[r2SCAN] a-In-Ga-O (cation ratio In:Ga = 1:5), O atom (bonded to 3 Ga; 2.13 Å from the defect) at an O vacancy with two H 4.0 and 5.8 Å away (charge +2; as one H on metal and a hydroxyl; the missing O was bonded to 3 Ga; the metals nearest to the vacant site are Ga at 2.1 Å, Ga at 2.2 Å, Ga at 2.6 Å, Ga at 2.8 Å and Ga at 3.0 Å) (remark: such values missed their lab check; a learned potential made the glass; includes a lasting rearrangement of the glass): quadrupole coupling C_Q of ¹⁷O = 3.80 MHz, field-gradient asymmetry η = 0.83
[LAK on r2SCAN geometries] a-In-Zn-O (cation ratio In:Zn = 2:1), O atom (bonded to 3 In and 1 Zn; 3.78 Å from the defect) at interstitial H (charge -1; as H on metal; nearest metals In at 1.8 Å, In at 1.8 Å, In at 3.2 Å, In at 3.5 Å and In at 3.6 Å) (remark: such values missed their lab check; a learned potential made the glass; usually not the lowest form at this charge; includes a lasting rearrangement of the glass; the sign means little, as η is near 1): quadrupole coupling C_Q of ¹⁷O = 1.87 MHz
[LAK on r2SCAN geometries] a-InGaZnO4, O atom (bonded to 2 Ga and 1 Zn; 2.40 Å from the defect) at an O vacancy holding one H (charge -1; as H on metal; the missing O was bonded to 1 In, 1 Ga and 1 Zn; nearest metals Ga at 1.7 Å, Zn at 1.7 Å, In at 2.4 Å, Ga at 2.6 Å and In at 2.9 Å) (remark: such values missed their lab check; a learned potential made the glass; it may ionize in a larger cell; metals trap two of the electrons, and in HSE06 such forms are almost never as stable as charge +1): quadrupole coupling C_Q of ¹⁷O = 4.85 MHz
[LAK on r2SCAN geometries] amorphous Ga-Zn oxide (Ga:Zn = 1:2), O atom (bonded to 3 Ga at 1.81 to 2.03 Å), defect-free, quenched sample 5 (remark: such values missed their lab check; a learned potential made the glass; the sign means little, as η is near 1): quadrupole coupling C_Q of ¹⁷O = -3.81 MHz
[r2SCAN] amorphous In-Ga-Zn oxide (In:Ga:Zn = 3:2:1), O atom (bonded to 3 Ga; 2.62 Å from the defect) at an O vacancy holding two H (charge 0; as two H on metals; the missing O was bonded to 2 In and 1 Ga; nearest metals Ga at 2.0 Å, In at 2.0 Å, In at 2.2 Å, Ga at 3.2 Å and Ga at 3.4 Å) (remark: such values missed their lab check; a learned potential made the glass): quadrupole coupling C_Q of ¹⁷O = 4.37 MHz, field-gradient asymmetry η = 0.40
[LAK on r2SCAN geometries] a-Ga-Zn-O (cation ratio Ga:Zn = 2:1), O atom (bonded to 3 Zn at 1.83 to 1.89 Å), defect-free quenched configuration #6 (remark: such values missed their lab check; a learned potential made the glass): quadrupole coupling C_Q of ¹⁷O = 3.58 MHz
[HSE06 on r2SCAN geometries] amorphous phase of In-Ga-Zn-O with 2:1:2 cation stoichiometry, O atom (bonded to 3 In and 1 Ga; 2.98 Å from the defect) at an O vacancy holding one H (charge -1; as H on metal; the missing O was bonded to 3 In and 1 Zn; nearest metals In at 1.8 Å, In at 2.2 Å, Zn at 2.2 Å, In at 2.3 Å and Zn at 3.7 Å) (remark: such values missed their lab check; a learned potential made the glass; it may ionize in a larger cell; metals trap two of the electrons, and in HSE06 such forms are almost never as stable as charge +1): quadrupole coupling C_Q of ¹⁷O = -4.36 MHz
[LAK on r2SCAN geometries] a-In-Zn-O (cation ratio In:Zn = 1:2), O atom (bonded to 1 In and 3 Zn at 1.98 to 2.17 Å), defect-free quenched configuration #7 (remark: such values missed their lab check; a learned potential made the glass; the sign means little, as η is near 1): quadrupole coupling C_Q of ¹⁷O = -2.86 MHz
[r2SCAN with semicore states] a-Ga2O3, O atom (bonded to 4 Ga at 1.84 to 2.10 Å), defect-free quenched configuration #6 (remark: such values missed their lab check; a learned potential made the glass): quadrupole coupling C_Q of ¹⁷O = -2.92 MHz
[r2SCAN] amorphous phase of In-Ga-Zn-O with 3:1:1 cation stoichiometry, O atom (bonded to 1 In, 1 Ga and 1 Zn; 3.91 Å from the defect) at interstitial H (charge -1; as a hydroxyl; nearest metals Ga at 2.4 Å, Zn at 2.5 Å, In at 2.6 Å, In at 2.8 Å and In at 2.9 Å) (remark: such values missed their lab check; a learned potential made the glass; it may ionize in a larger cell; metals trap two of the electrons, and in HSE06 such forms are almost never as stable as charge +1; includes a lasting rearrangement of the glass): quadrupole coupling C_Q of ¹⁷O = 4.96 MHz, field-gradient asymmetry η = 0.27
[HSE06 on r2SCAN geometries] a-Ga-Zn-O (cation ratio Ga:Zn = 1:1), O atom (bonded to 2 Ga and 2 Zn; 3.23 Å from the defect) at interstitial H (charge -1; as H on metal; nearest metals Zn at 1.7 Å, Zn at 1.7 Å, Zn at 3.2 Å, Ga at 3.3 Å and Ga at 3.3 Å) (remark: such values missed their lab check; a learned potential made the glass; usually not the lowest form at this charge): quadrupole coupling C_Q of ¹⁷O = -2.74 MHz
[r2SCAN] amorphous phase of In-Ga-Zn-O with 1:4:1 cation stoichiometry, O atom (bonded to 3 Ga; 3.98 Å from the defect) at an O vacancy (charge +2; the missing O was bonded to 1 In and 2 Ga; nearest metals In at 1.8 Å, Ga at 2.2 Å, Ga at 2.5 Å, In at 3.2 Å and Ga at 3.5 Å) (remark: such values missed their lab check; a learned potential made the glass; includes a lasting rearrangement of the glass): quadrupole coupling C_Q of ¹⁷O = 5.49 MHz, field-gradient asymmetry η = 0.05
[LAK on r2SCAN geometries] amorphous In-Ga-Zn oxide (In:Ga:Zn = 10:1:1), O atom (bonded to 3 In and 1 Zn; 2.46 Å from the defect) at an O vacancy (charge +2; the missing O was bonded to 3 In and 1 Zn; nearest metals In at 2.0 Å, Zn at 2.2 Å, In at 2.2 Å, In at 2.9 Å and Zn at 3.1 Å) (remark: such values missed their lab check; a learned potential made the glass; includes a lasting rearrangement of the glass): quadrupole coupling C_Q of ¹⁷O = 3.19 MHz
[HSE06 on r2SCAN geometries] a-In-Ga-O (cation ratio In:Ga = 2:1), O atom (bonded to 4 In; to 4 In and 1 Ga without the defect; 2.89 Å from the defect) at an O vacancy (charge 0; the missing O was bonded to 1 In and 2 Ga; nearest metals Ga at 1.7 Å, Ga at 2.0 Å, In at 2.4 Å, In at 2.9 Å and Ga at 3.7 Å) (remark: such values missed their lab check; a learned potential made the glass; it may ionize in a larger cell): quadrupole coupling C_Q of ¹⁷O = -2.00 MHz
[r2SCAN] a-In-Zn-O (cation ratio In:Zn = 1:5), O atom (bonded to 4 Zn; 3.36 Å from the defect) at interstitial H (charge +1; as a hydroxyl; nearest metals Zn at 2.3 Å, Zn at 2.4 Å, Zn at 2.5 Å, Zn at 2.6 Å and Zn at 3.1 Å) (remark: such values missed their lab check; a learned potential made the glass; the sign means little, as η is near 1): quadrupole coupling C_Q of ¹⁷O = -2.04 MHz, field-gradient asymmetry η = 0.93
[r2SCAN] amorphous phase of In-Ga-Zn-O with 4:1:1 cation stoichiometry, O atom (bonded to 2 In and 1 Zn; 3.49 Å from the defect) at interstitial H (charge -1; as H on metal; nearest metals In at 1.8 Å, Zn at 2.0 Å, In at 2.6 Å, Ga at 3.0 Å and Ga at 3.2 Å) (remark: such values missed their lab check; a learned potential made the glass; usually not the lowest form at this charge): quadrupole coupling C_Q of ¹⁷O = 5.54 MHz, field-gradient asymmetry η = 0.32